Calculated properties

crystal  space group  method  result
NaCr2O4  P-3  r2SCAN  largest atomic moment 2.14 μB; magnetisation 0.85 T; size of the spin polarisation at Fermi level 100 %; lead of parallel spins over the best other order 39 meV per magnetic atom
indium oxybromide  Pmmn  optB86b-vdW  formation energy -1.33 eV per atom
Ca4Sb2Te  I-42d  r2SCAN+rVV10  magnetic moment 0.00 μB per atom
HgAgOI  I212121  r2SCAN+D4  magnetic moment 0.00 μB per atom